Simulation summary

compound, symmetry, theory, result
SrCa2In2Ge, Cmcm, r²SCAN, mean Bader atomic volume of strontium 21.7 Å^3; mean Bader atomic volume of calcium 16.8 Å^3; mean Bader atomic volume of indium 43.5 Å^3; mean Bader atomic volume of germanium 40.3 Å^3
BaYAgS3, Cmcm, r²SCAN, mean Bader atomic volume of silver 19.0 Å^3; mean Bader atomic volume of barium 26.4 Å^3; mean Bader atomic volume of yttrium 14.6 Å^3; mean Bader atomic volume of sulfur 28.9 Å^3
AgPd2Rh3Se8, R3m, r²SCAN, mean Bader atomic volume of silver 22.4 Å^3; mean Bader atomic volume of palladium 19.4 Å^3; mean Bader atomic volume of rhodium 15.5 Å^3; mean Bader atomic volume of selenium 23.0 Å^3
LiCo2Ge, Fm-3m, r²SCAN, mean Bader atomic volume of lithium 2.6 Å^3; mean Bader atomic volume of cobalt 13.0 Å^3; mean Bader atomic volume of germanium 14.5 Å^3